Task: estimate the r²SCAN result for VOsB₄ [P6₃/mmc].
Answer: magnetic moment per atom 0.00 μB per atom